Simulation summary

Q: What does GGA-PBEsol give for BaSr2GaO in P4/mmm?
A: The formation energy from the elements is -1.2 eV/atom.

Q: What does r²SCAN+D3(BJ) give for BaMgS$_{2}$O$_{8}$ in P$\bar{3}$m1 (remark: doubtful: it includes the strain energy of another functional's geometry)?
A: The formation energy from the elements is -2.4 eV/atom.

Q: What does rev-vdW-DF2 give for ZrSn$_{3}$Te$_{5}$Se$_{3}$ in P1 (remark: doubtful: it includes the strain energy of another functional's geometry)?
A: The formation energy from the elements is -0.4 eV/atom.

Q: What does GGA-PBEsol give for VCoGe in F-43m?
A: The formation energy from the elements is -0.5 eV/atom.

Q: What does BEEF-vdW give for HfZrSnTe6 in P3m1?
A: The formation energy from the elements is -0.6 eV/atom.

Q: What does TPSS give for Sr3ZnO4 in Cmmm (remark: doubtful: it includes the strain energy of another functional's geometry)?
A: The formation energy from the elements is -2.3 eV/atom.

Task: estimate the TM result for HfZr$_{4}$Zn in P4/mmm (remark: doubtful: it includes the strain energy of another functional's geometry).
Answer: formation energy from the elements -0.1 eV/atom

Task: estimate the HSE06 result for ordered Cd$_{0.5}$Zn$_{0.5}$Se$_{0.5}$Te$_{0.5}$ in R3m.
Answer: formation energy from the elements -0.6 eV/atom

Q: What does GGA-PBEsol give for Nb$_{2}$CN in P3m1?
A: The formation energy from the elements is -0.4 eV/atom.

Q: What does HSE06 give for YTlSnI$_{6}$ in P312?
A: The formation energy from the elements is -1.2 eV/atom.

Task: estimate the GGA-PBEsol result for Cu$_{2}$OSe in I$\bar{4}$2d.
Answer: formation energy from the elements -0.3 eV/atom

Task: estimate the r²SCAN+rVV10 result for AlGeTe$_{3}$ in C2/m.
Answer: formation energy from the elements -0.3 eV/atom

Task: estimate the GGA-PBEsol result for LaLuCu$_{2}$O$_{2}$S$_{2}$ in P4mm.
Answer: formation energy from the elements -2.1 eV/atom

Task: estimate the r²SCAN+SOC result for ordered BaSrZn$_{0.5}$Cd$_{0.5}$ in Amm2.
Answer: formation energy from the elements -0.2 eV/atom

Q: What does PBEsol+D3 give for Cd$_{5}$MgSe$_{4}$Te$_{2}$ in P3m1 (remark: doubtful: it includes the strain energy of another functional's geometry)?
A: The formation energy from the elements is -0.6 eV/atom.

Q: What does MS2 give for InBr$_{2}$I in P6$_{3}$/mmc (remark: doubtful: it includes the strain energy of another functional's geometry)?
A: The formation energy from the elements is -0.4 eV/atom.